Calculated properties

tetragonal Al$_{3}$Cu (P4/nmm, No. 129) / r²SCAN / mass per unit volume 4.110 g/cc / ⟨d$_{NN}$⟩ 2.643 angstrom / length of lattice vector a 2.787 angstrom / c-axis lattice parameter 15.03 angstrom / mean bond length between the Cu site and its 12 nearest neighbours 2.662 angstrom
trigonal GeSn$_{2}$S$_{5}$Se (P3m1, No. 156) / r2SCAN+D3(BJ) / mass per unit volume 4.512 g/cc / ⟨d$_{NN}$⟩ 2.537 angstrom / length of lattice vector a 3.608 angstrom / c-axis lattice parameter 17.93 angstrom / mean bond length between the Ge site and its 6 nearest neighbours 2.514 angstrom
tetragonal MoTi (I4/mmm, No. 139) / HISS / mean atomic volume 16 Å³/atom
Y2C (P-3m1) / r2SCAN+D3(BJ)-ATM / electronic density of states near the Fermi level (within about 0.2 eV) 0.855 states/eV per atom / Fermi velocity averaged over the Fermi surface 2.304 10⁵ m/s / isotropically averaged Drude plasma energy 2.573 eV / ħω_p,ab 2.790 eV / ω$_{p}$ ∥ c 2.071 eV / directionally averaged resistivity–mean free path product 19.29 10⁻¹⁶ Ω m²